First-principles data

clean Cu(111), reaction Hf(MeCp)2Me(OMe) → Hf(MeCp)2(OMe)* + Me* (Hf(MeCp)2Me(OMe) = methoxo(methyl)bis(methylcyclopentadienyl)hafnium) at a full inhibitor layer of ethanol (bound by EtOH → C2H5O* + ½ H2; 4.7 per nm²), 1.48 nm² cell by rev-vdW-DF2//r²SCAN+rVV10 (remark: not checked against measurements; a product has no bond to the surface, and might desorb; the inhibitors move aside, over an unknown barrier) → reaction energy from the separated reactants to the adsorbed products 0.96 eV
amorphous Si3N4 with 4.3 NH2 and 4.3 NH per nm², reaction N-H* + AsH3 → N-AsH2* + H2, 1.16 nm² cell, gas at 10 Pa by transition-state theory on optB88-vdW//r²SCAN+rVV10 (remark: r2SCAN+rVV10 missed its lab check on sticking probabilities; its edge-sharing tetrahedra may be unusually reactive; one patch of a glass that a learned potential made; the saddle covers only part of the step; the slab has a lower form) → log₁₀ of the net reaction rate per surface site (s⁻¹) at 150 °C, side reactions ignored -21.2, log₁₀ of the net reaction rate per surface site (s⁻¹) at 250 °C, side reactions ignored -17.1, log₁₀ of the net reaction rate per surface site (s⁻¹) at 350 °C, side reactions ignored -14.3, log₁₀ of the net reaction rate per surface site (s⁻¹) at 450 °C, side reactions ignored -12.3